First-principles data

ordered Cd0.5Zn0.5O (I4_1/amd), pressure: 5 GPa | r²SCAN | ΔV/V0: -2.833 %
MnBa2O3 (P-3m1), pressure: 4 GPa | PBEsol+SOC | calculated electronic band gap: 0.41 eV
NiRbCsI5 (Imm2) | r²SCAN | enthalpy of formation: -1.12 eV per atom
L10 CuAu (P4/mmm), uniaxial strain ∥ [110]: +1.6% | GGA-PBEsol (remark: doubtful) | average electron speed at the Fermi level: 9.319 10⁵ m/s
ZrLi2Cs2Se4 (C222) | GGA-PBEsol | enthalpy of formation: -1.32 eV per atom
PtTiTe4 (P2/m), pressure: 6 GPa | OFR2 | calculated electronic band gap: 0.00 eV
MoTi4HfSi4 (P4/m), uniaxial strain ∥ [110]: -2.4% | MACE-MPA-0 (machine-learned potential) | elastic strain energy: 6.771 meV atom⁻¹ | applied uniaxial stress (σ > 0 for tension): -5.856 GPa
ZnIn5 (Pmma) | LDA (remark: doubtful: it includes the strain energy of another functional's geometry) | enthalpy of formation: 0.06 eV per atom
C2H6IAs (Pbca) | optB88-vdW | electron effective mass: 1.28 mₑ
CoAg (R-3m), +1.6% biaxial strain in the (0001) plane | GGA-PBEsol | perpendicular strain ε⊥ along the (0001) normal: -1.194 %
ordered Ga0.25In0.25Al0.5N (C2/m), uniaxially strained by +1.5% along [001], zero transverse strain | HSE | mean nearest-neighbor separation: 2.059 Å | d_min(Al–first shell): 2.012 Å | distance from Al to its farthest first-shell neighbor: 2.228 Å
RhNi4 (I4/mmm) | GGA-PBEsol | electronic density of states near the Fermi level (within about 0.2 eV): 1.633 states/eV per atom | spin polarisation near the Fermi level: -53.01 % | shear modulus (VRH average): 109.6 GPa | E_Hill: 284.1 GPa | C11: 391.5 GPa | C12: 125.2 GPa
NpN2 (Fm-3m) | r²SCAN | C12: 111.6 GPa | C44: 73.45 GPa | highest spin moment of any atom: 1.646 μ_B | polycrystalline Poisson's ratio ν (Hill average): 0.302 | longitudinal sound speed in the polycrystalline material: 5.541 km/s | polycrystalline shear wave velocity: 2.953 km/s
Rh2SrSiGe (P4/nmm) | GGA-PBEsol | enthalpy of formation: -0.81 eV per atom
Ag3MnSe4 (I-42m), FM spin arrangement | EV93 | electronic density of states near the Fermi level (within about 0.4 eV): 0.465 states/eV per atom | spin polarisation near the Fermi level: 56.90 % | highest spin moment of any atom: 2.641 μ_B
PbYBa (I4/mmm) | GGA-PBEsol | volume per atom: 36.4 A^3/atom
Rh2Nb (Fd-3m), in the unit cell of NbCo2 | GGA-PBEsol | incompressibility: 640 GPa
ordered In0.5Al0.5N (Pca2_1), in the unit cell of GaAlN2 | GLLB-SC | electron effective mass: 0.28 mₑ
C14H18Br2N2Pd (P-1) | GLLB-SC (remark: doubtful) | harmonic average of the effective mass of holes over crystal directions: 5.494 mₑ
orthorhombic copper zinc silicon sulfide | HSE | calculated electronic band gap: 2.73 eV [observed: band gap 2.99 eV (wurtz-stannite, indirect, E perpendicular to c, extrapolated to 0 K)]
Cd5Be2STe6 (Cm) | GGA-PBEsol | harmonic average of the effective mass of holes over crystal directions: 0.228 mₑ
IrRbCsCl4Br2 (I-4m2) | PET-OMat-S (machine-learned potential) | incompressibility: 10 GPa
NiPtBi2O8 (P2/m) | PET-OMat-S (machine-learned potential) | lowest ω_opt(Γ) (< 0 if imaginary): 49.02 cm⁻¹
Mg2Zn5S5Se2 (Cm) | PET-OMat-S (machine-learned potential) (remark: without LO-TO splitting) | maximum zone-center phonon frequency (no LO-TO splitting): 360 cm⁻¹